LAK ΔSCF on r2SCAN geometries predicts that an O atom (neighbours Ga at 1.89 Å (which has 5 O), Zn at 1.97 Å (4 O), In at 2.04 Å (5 O)) in InGaZnO₄ in a low-density amorphous state at 4.75 g/cm³ (non-defective cell, melt-quench realization 7) (remark: not checked against measurements; a learned potential made the glass) has an O 1s core-level shift (CLS) from the mean O binding energy in the pristine film of -0.34 eV.